Formula; Space group; Functional; Remark; ω_max(Γ) [cm^-1]
CdPo; F4̄3m, #216; PET-MAD-S 1.6 (machine-learned potential); without LO-TO splitting; 124